HSE06 gives C on Al's site next to interstitial H in alpha-Al2O3 (space group R-3c) (charge +1, spin 1/2, about C1 symmetry, nucleus: Al with 6 O at 1.82 to 2.22 Å, 3.23 Å from the atom with the most spin) (remark: this charge is never the stable one) a ²⁷Al CQ of 5.54 MHz, a nuclear quadrupole coupling asymmetry η of 0.78, a spin density integrated over the atom's Voronoi cell of 0.006 electrons, a spin-up minus spin-down s occupation in the atom's PAW sphere of 0.001 electrons, a p-projected spin magnetization within the atom's PAW sphere of 0.002 electrons and a d-orbital spin population in the atom's PAW sphere of 0.001 electrons. PBEsol on HSE06 geometries predicts that interstitial hydrogen complexed with substitutional nitrogen on the oxygen site in β-gallium(III) oxide (space group C2/m) (charge +1, spin 1/2, on the O site with 3 Ga at a mean 1.87 Å, about C1 symmetry, nucleus: Ga with 3 O at 1.80 to 1.94 Å and 1 N at 1.87 Å, 1.87 Å from the atom with the most spin) (remark: this charge is never the stable one; the isotropic part lacks core polarization) has an isotropic hyperfine parameter a(⁶⁹Ga) of -127 MHz and an axial hyperfine coupling constant b of ⁶⁹Ga (with A∥ = a + 2b) of 2.87 MHz. r2SCAN on HSE06 geometries gives interstitial titanium in monoclinic hafnia (space group P2₁/c) (charge +3, spin 1/2, about C1 symmetry, nucleus: Ti with 6 O at 1.89 to 2.67 Å and 2 Hf at 2.57 to 2.69 Å, part of the defect and with the most spin) (remark: not checked against measurements) a CQ(⁴⁷Ti) of 99.0 MHz. r2SCAN predicts that pristine Si-terminated (110) surface of CrB-type YSi (terminated with the top layer 0.60 Å above the next ((Si)) layer, (1×1) surface cell) has an outermost interlayer spacing change (+ expansion, − contraction) of -14.5 %. r2SCAN+rVV10 gives wurtzite AlN with Zn on 12.5% of the cation sites and Mo on 4.17% of the cation sites (stress-free, one quasi-random Al40Zn6Mo2N48 cell, single domain) (remark: this method missed its lab check; the gap is narrow, which makes responses unsure) a piezoelectric coefficient d33 of 6.6 pm/V, a piezoelectric coefficient d31 of -2.6 pm/V, a piezoelectric coefficient d15 of -2.7 pm/V and an effective piezoelectric coefficient d33,f of a clamped film along c of 4.88 pm/V. ωB97M-V/SMD//B3LYP-D4 gives the third transition state in the aqueous cleavage of the Si-H bond of SiF3-H by water (3 further explicit waters, in pure water, associative path; at this point: Si-H breaks and 2 H transfers) a Si–H(leaving group) Wiberg bond index of 0.33, an IAO-derived charge of the silicon center of 1.97 e and an IAO partial charge of the leaving hydrogen atom of -0.25 e. transition-state theory on optB88-vdW//r2SCAN+rVV10 gives (cyclopentadienyl)tris(dimethylamido)hafnium adsorbed on a full inhibitor layer of acetylacetone (enol) (bound by Hacac → C5H7O2* + ½ H2; 2.7 per nm²) on bare W(110) surface (A = 1.48 nm², P = 10 Pa) (remark: not checked against measurements; with estimated vibrations) a log₁₀ of the equilibrium fractional surface coverage of the undissociated molecule at 250 °C, reactions excluded of -6.8. vdW-DF2 gives Hf(MeCp)2Me(OMe) adsorbed on bare Cu(111) (coverage 0.67 per nm², intact) (remark: the same calculation in r2SCAN+rVV10 missed its lab check) a ΔE_ads (negative means binding) of -0.72 eV. ωB97M-V//r2SCAN+rVV10 gives the reaction O-H* + Ru(cymene)(chd) → O-Ru(chd)(cymene·H)* (Ru(cymene)(chd) = (1,3-cyclohexadiene)(p-cymene)ruthenium) at a full inhibitor layer of bis(dimethylamino)dimethylsilane (bound by SiMe2(NMe2)2 + H* → SiC4H12N* + C2H7N; 0.7 per nm²) on SiOCH model surface of methylated a-SiO₂ (2.8 Si-CH₃/nm², 1.4 OH/nm²) (A = 1.45 nm² per cell) (remark: not checked against measurements; an unconfirmed saddle; one patch of a glass that a learned potential made; the slab may have a lower form) an ETS relative to the separated reactants of 1.25 eV, a surface reaction barrier starting from the adsorbed state of 2.23 eV and a transition-state energy difference between the inhibited and uninhibited surfaces (inhibited − uninhibited, each at its best site) of 0.21 eV. TASK on r2SCAN+rVV10 geometries gives a ferroelectric o-phase (Pca21) Hf₀.₅Zr₀.₅O₂ (001) layer between two grounded Ti-terminated TiN (111) contacts (8 cation planes thick, ordered alloy, rock-salt TiN strained to fit the film, abrupt single-domain model, polarization counted from cubic fluorite, with 1 O added for each outermost cation at its top interface, polarized away from the top interface) (remark: not checked against measurements; the film became distorted at an interface; the reference film became distorted at an interface) a shift in the top-electrode electron injection barrier, referenced to the stoichiometric interface of 0.70 eV. DD-RSH-CAM gives substitutional chlorine on the tellurium site in 2H-molybdenum ditelluride (remark: this method missed its lab check) an ε(1+/0) − Ev of 0.77 eV and an Ec − ε(1+/0) of 0.37 eV. LAK on r2SCAN geometries gives an O atom (bonded to 4 In; 2.69 Å from the defect) at an O vacancy (charge 0; the missing O was bonded to 3 In; nearest metals In at 1.7 Å, In at 2.1 Å, In at 2.1 Å, In at 3.1 Å and In at 3.6 Å) in amorphous phase of In-Ga-Zn-O with 10:1:1 cation stoichiometry (remark: such values missed their lab check; a learned potential made the glass) a ¹⁷O QCC (C_Q) of 2.62 MHz. transition-state theory on rev-vdW-DF2 on r2SCAN+rVV10 geometries gives one Xe atom in amorphous hydrogenated silicon carbonitride (a-SiCN:H) containing 39 at.% hydrogen (Si₃₆N₂₂C₂₈H₅₄ model) (remark: not checked against measurements; the glass is a bond-switching model; uncertain by an order of magnitude or more; a real film may be far more permeable) a 5-cell median of log₁₀ permeability at 25 °C in the dilute limit, with permeability in mol·m/(m²·s·Pa) of -41.0, a 5-cell median of log₁₀ permeability at 200 °C in the dilute limit, with permeability in mol·m/(m²·s·Pa) of -31.2 and a 5-cell median of log₁₀ permeability at 400 °C in the dilute limit, with permeability in mol·m/(m²·s·Pa) of -26.2. HSE06 gives an N vacancy near the interface of SiO2 on GaN(1-100) (6.2 Å into the GaN from interface 2, at a site bonded to 4 Ga) (remark: one site in one model; a metastable level; this method missed its lab check) a (+2/+1) charge transition level above the a-SiO₂ VBM of 1.62 eV and a (+2/+1) charge transition level below the CBM of amorphous SiO₂ of 5.85 eV. LAK on r2SCAN geometries gives an In atom (neighbours O at 2.06, 2.14, 2.14, 2.17 and 2.26 Å; nearest metal Zn at 3.20 Å; 5.04 Å from the defect) at an O vacancy (charge +1; the missing O was bonded to 1 In, 1 Ga and 1 Zn; nearest metals In at 1.7 Å, Zn at 1.9 Å, Ga at 2.7 Å, Zn at 2.9 Å and Zn at 3.6 Å) in low-density amorphous InGaZnO₄ (4.75 g/cm³) (remark: not checked against measurements; a learned potential made the glass; the isotropic part lacks core polarization; this form is never the stable one in HSE06) an isotropic ¹¹⁵In HFCC of 133 MHz, a ¹¹⁵In hyperfine coupling tensor principal component (smallest in magnitude) of 130 MHz, a principal ¹¹⁵In hyperfine coupling constant of intermediate magnitude of 130 MHz and a ¹¹⁵In HFCC (largest-magnitude principal component) of 139 MHz. PBEsol gives tetragonal P42/nmc ZrO₂ with Gd substituting 12.5% of the cation sites and charge-compensating vacancies on 3.12% of the O sites (Zr₂₈Gd₄O₆₂ SQS supercell, one configuration, matched to the polar phase's (001) plane at 0% biaxial strain, own lowest-energy orientation) (remark: not checked against measurements; the tetragonal cell is distorted, and is tetragonal only on average) an average high-frequency dielectric constant ε∞ of 5.35. RPBE//r2SCAN+rVV10 gives the removal of one surface atom as InF3(g) on fluorinated (111) surface of bixbyite In₂O₃ with 3.4 bridging F atoms per nm², following adsorption of 0.6 HF per nm² (surface area of 1.78 nm² per cell) (remark: not checked against measurements; an upper bound) a minimum removal energy over the sites sampled, any ligands coming from the surface of 4.44 eV. r2SCAN+rVV10 gives layered hexagonal (held flat) GaN with Mg on 8.33% of the cation sites and Si on 8.33% of the cation sites (stress-free, one quasi-random Ga40Mg4Si4N48 cell) a crystal volume per cation-sublattice site of 21.78 Å3 and a c-to-a ratio of 1.390. r2SCAN predicts that substitutional lithium on the carbon site in 4H-silicon carbide (4H, C k site, -1 charge state, off-center Li, resembling a vacancy–interstitial pair) has an interatomic distance between Li and the closest of the carbon atoms neighboring it or its unrelaxed position of 2.02 Å, a stretching constant k(Li–C) for the nearest C among atoms neighboring Li or its starting site of 2.6 eV/Å², a Li–C distance for the 2nd to 3rd nearest C atoms among the neighbors of Li and of its initial site of 2.03 Å, a Li–C bond-stretching force constant k (2nd–3rd closest C among the neighbours of Li and of its original site) of 2.3 eV/Å², a distance r(Li–Si) to the 2 nearest Si atoms adjacent to Li or to its site before relaxation of 2.18 Å and a Li–Si bond-stretching force constant k (2 closest Si among the neighbours of Li and of its original site) of 6.3 eV/Å². B2GP-PLYP-D3(BJ)//ωB97X-D3(BJ) predicts that the gas-phase dissociative electron attachment e⁻ + FeI(CO)4 → Fe(CO)4 + I⁻ (remark: not checked against measurements; a ground state's spin is unsure; spin-contaminated) has a 0 K thermochemical threshold energy of -0.55 eV. optB88-vdW//rev-vdW-DF2 gives the elementary step PO* → O* + P* on the Al-terminated (110) surface of γ-phase TiAl (remark: not checked against measurements) an energy of reaction with all species adsorbed separately of -1.99 eV. r2SCAN gives the embedded four-layer slab with cubic stacking on (0001) in CdSe (cadmium selenide) (space group P6₃mc) (for the two interfaces together) a normal displacement across the fault (positive for expansion) of 0.004 Å and an electron potential energy discontinuity at the fault, positive if higher on the cation-face side of -0.108 eV. rev-vdW-DF2 predicts that a single Mo adatom on bare β-Si3N4(0001) (unreacted with the surface) (remark: the same calculation in r2SCAN+rVV10 missed its lab check; the surface is metastable, as it has a lower form) has an Eb = E_slab + E_atom − E_slab+atom of 5.69 eV. CCSD(T)//ωB97X-D3(BJ) gives the gas-phase dissociative electron attachment e⁻ + LaCl2(NCO) → LaCl2⁻ + NCO (remark: not checked against measurements) a 0 K thermochemical threshold energy of 3.81 eV. ωB97M-V/SMD//B3LYP-D4 gives the aqueous cleavage of the Ge-Ge bond of Ge(OGeH3)3-GeH3 (a cluster model of germanium under its native oxide) by water (neat H₂O, associative path, 3 added explicit H₂O) (remark: this method missed its lab check; the change with temperature is unreliable; ωB97M-V's barriers for Ge and SiGe are far above those from measured etch rates) a largest free energy barrier at 80 °C measured from the reactants or any preceding minimum of 165.8 kJ/mol, a log10 k (Eyring, per bond, k in s⁻¹, 80 °C, pure water) of -11.7, a largest free energy barrier at 160 °C measured from the reactants or any preceding minimum of 181.0 kJ/mol and a log10 k (Eyring, per bond, k in s⁻¹, 160 °C, pure water) of -8.9. ωB97M(2)//PBE0-D3(BJ) predicts that the gas-phase reaction BiH2(NMe2) → BiH3 + MeN=CH2 (remark: not checked against measurements) has an enthalpy of activation at 298 K (one step) of 269.9 kJ/mol. RPBE ΔSCF on r2SCAN+rVV10 geometries gives a C atom (bonded to H, O and 2 C) of intact adsorbed iPrOH on bare TiN (100) substrate (coverage 0.86 × 10¹⁴ cm⁻²) (remark: not checked against measurements; the hole is probably overscreened in this small cell) a core-level C 1s binding-energy shift (relative to C bonded to H, O and 2 C in gaseous iPrOH, after adding the adsorbate-free surface's work function) of -1.61 eV. PBEsol gives the band of the rock of NH2 bonded to Hf and Si (one mode per cell) at the reacting site after the step N-H* + HfCl4 → N-HfCl3* + HCl on 2×1-reconstructed (100) face of silicon with each row consisting of identically oriented NH₂–Si–Si–H dimers (in-plane cell area of 1.2 nm²) (remark: not checked against measurements; the product may have lower forms; rough, from few k-points) an IIR per cell (in-plane, x + y) of 130 km/mol. harmonic transition-state theory on optB88-vdW//rev-vdW-DF2 predicts that the reaction NH2* + O* → NH* + OH* on Ni-terminated δ-Ni2Si(100) (axes b < a < c) (remark: the same calculation in rev-vdW-DF2 missed its lab check on barriers; a lower minimum lies just before the saddle) has a base-10 logarithm of the per-site forward rate constant in s⁻¹ at 200 °C and unit coverages of 5.2, a base-10 logarithm of the per-site forward rate constant in s⁻¹ at 300 °C and unit coverages of 6.7 and a base-10 logarithm of the per-site forward rate constant in s⁻¹ at 400 °C and unit coverages of 7.8. ωB97M-V//PBE0-D3(BJ) gives the gas-phase reaction WF4(OH)2 → WF4(OH) + OH (remark: not checked against measurements) a BDE_298 of 359.6 kJ/mol, a reaction Gibbs energy, ΔrG, at T = 298 K and p = 1 bar of 312 kJ/mol, a reaction Gibbs energy, ΔrG, at T = 500 K and p = 1 bar of 281 kJ/mol and a reaction Gibbs energy, ΔrG, at T = 700 K and p = 1 bar of 250 kJ/mol. r2SCAN+rVV10//rev-vdW-DF2 gives CH₃NC(CH₃)(O)NCH₃* → CH₃NC(CH₃)O* + CH₃N* on Ir(111) (remark: not checked against measurements) an energy of reaction with all species adsorbed separately of -1.84 eV. rev-vdW-DF2 with HSE06 band edges gives interstitial boron in ferroelectric lithium tantalate (space group R3c) (chemical potentials referenced to the elemental phases) (remark: a lower state may be missing; not checked against measurements) a formation energy with the Fermi level at midgap of -2.43 eV and a lowest-formation-energy charge state at midgap of 3 e.